Relaxed structures from a DFT study of the gas-phase protolysis TaH3Cp2 + HCOOH → TaH3(HCOO)Cp + CpH

They can include metastable forms and fragments. Learned potentials proposed many of the starting structures.

A free molecule (6 C, 9 H, 2 O and 1 Ta atoms, singlet), relaxed in ωB97X-D3(BJ):
18
pbc="F F F"
Ta -0.371 0.366 0.438
C -0.163 0.282 -1.94
H -0.586 1.051 -2.582
C -0.817 -0.908 -1.519
H -1.827 -1.211 -1.785
C 0.093 -1.636 -0.704
H -0.114 -2.58 -0.197
C 1.312 -0.909 -0.642
H 2.188 -1.182 -0.054
C 1.159 0.274 -1.405
H 1.913 1.043 -1.557
H 0.595 1.819 0.36
H -1.124 1.749 -0.301
H -2.098 0.273 0.141
O -1.043 0.92 2.426
C -0.031 0.394 2.979
H 0.108 0.479 4.073
O 0.807 -0.226 2.268

The reactants' complex (11 C, 15 H, 2 O and 1 Ta atoms, singlet), relaxed in ωB97X-D3(BJ):
29
pbc="F F F"
Ta 0.249 0.482 -0.618
C -0.377 2.565 0.367
H 0.357 3.356 0.498
C -1.213 2.38 -0.772
H -1.238 3.013 -1.655
C -2.01 1.23 -0.541
H -2.751 0.82 -1.226
C -1.691 0.717 0.753
H -2.117 -0.164 1.23
C -0.7 1.554 1.318
H -0.26 1.446 2.307
C 0.593 -0.867 -2.573
H 0.672 -0.429 -3.566
C -0.598 -1.306 -1.941
H -1.6 -1.252 -2.364
C -0.253 -1.851 -0.668
H -0.936 -2.268 0.07
C 1.15 -1.748 -0.518
H 1.729 -2.096 0.335
C 1.675 -1.112 -1.68
H 2.722 -0.881 -1.865
H 1.762 1.383 -0.719
H 1.363 0.347 0.745
H 0.554 1.442 -2.04
O -0.627 -1.784 2.598
C 0.362 -1.61 3.268
H 0.517 -2.077 4.263
O 1.404 -0.855 2.944
H 1.264 -0.434 2.049
